| formula | symmetry | theory | remark | net magnetic moment [μB per atom] |
|---|---|---|---|---|
| Ag16 In1 Mg7 O32 | I-4 | DFT-r2SCAN | - | 0.00 |
| Ir1 Mn1 O4 | I4_1md | r2SCANh | the magnetic order is undecided | 0.00 |